According to r2SCAN+rVV10, initially bare Ru(0001), after adsorbing 7.9 F per nm² (0.76 nm² cell) has an avg. Bader partial charge prior to modification, surface Ru binding 1 added F of -0.06 e, an avg. Bader partial charge, surface Ru carrying 1 added F, after modification of 0.26 e, an average initial length of the Ru–Ru back bonds left unbroken by the modification, for surface Ru atoms that bond to 1 added F of 2.656 Å and an average length of the unbroken Ru–Ru back bonds after surface modification, for surface Ru atoms with 1 added F attached of 2.651 Å.